formula & symmetry & system & method & remark & result \\
\hline
CdI & Pnnm & - & r2SCAN+rVV10 & - & mass density 5.73 g/cm³; cohesive energy per atom 1.86 eV atom⁻¹ \\
InAsF$_{6}$ & R$\bar{3}$ & - & HSE06 hybrid DFT & - & theoretical minimum direct band gap 4.69 eV; theoretical band gap with SOC 4.50 eV \\
tristrontium tungstate (Sr$_{3}$WO$_{6}$) & Cc & - & r2SCANh, of the electrons alone, at long wavelengths & - & optical birefringence 0.014; index of refraction 1.949 \\
SrCaScN$_{2}$ & P3m1 & spin-orbit: if heavy & r2SCAN meta-GGA & - & e-ph-limited resistivity at 300 K, minimised over current direction 4.50 μΩ-cm; electrical resistivity anisotropy ratio (max/min) 109.39; phonon contribution to the resistivity at 77 K from Ziman's formula with the r2SCAN functional and any spin-orbit coupling (SOC) correction 0.67 μΩ-cm; temperature coefficient of the phonon-limited resistivity at 300 K (r2SCAN, with any spin-orbit correction) 0.417 % per K; electron Drude lifetime τ$_{D}$ at T = 300 K from r2SCAN, with spin–orbit correction if any 119.3 fs; plasma frequency (r2SCAN, with any SOC correction) 2.47 eV \\
Re5NiOs4 & Pmma & - & Meep, on r2SCAN & - & wire-grid extinction ratio (ER) at λ = 365 nm 45.5 dB; wire-grid transmittance T at λ = 365 nm 62 % \\
BaHfSe$_{3}$ & P6$_{3}$/mmc & - & r2SCAN+U & - & theoretical band gap E$_{g}$ 0.44 eV \\
PaTa$_{2}$B$_{3}$O$_{12}$ & C2/c & - & r2SCAN meta-GGA & - & cell volume per atom 9.3 Å^3/atom \\
BaLa$_{3}$SbSi$_{3}$O$_{13}$ & P2$_{1}$ & - & r2SCAN meta-GGA & - & mass density 5.20 g/cm³; energy relative to the most stable decomposition products 31 meV/atom; cohesive energy per atom 6.42 eV atom⁻¹ \\
potassium iron disulfide (KFeS$_{2}$) & C2/c & (010) surface & r2SCAN meta-GGA & - & γ$_{surf}$ 0.13 J m-2 \\
NaNb$_{2}$CS$_{2}$ & P6$_{3}$/mmc & spin-orbit: if heavy & r2SCAN meta-GGA & - & Allen-Dynes logarithmic average frequency ω$_{ln}$ (r2SCAN, any SOC correction included) 17.9 meV; r2SCAN London penetration depth λ$_{L}$ in the clean limit, including any SOC correction 66 nm; coherence length ξ of the defect-free superconductor from r2SCAN, with any correction for spin-orbit interaction 178 nm; r2SCAN Fermi-surface spread of the superconducting gap Δ$_{k}$, including any spin-orbit correction 25 %; electron–phonon coupling constant times mean square phonon energy (r2SCAN, including any spin–orbit correction) 346 meV² \\
LiMgMn$_{2}$GeAs & P4/nmm & - & r2SCAN meta-GGA & - & bulk modulus B 56 GPa \\
SrCu$_{2}$Sn$_{2}$Te$_{4}$ & Cm & - & r2SCAN+rVV10 & without LO-TO splitting & highest Γ-point phonon frequency 181 cm-1 \\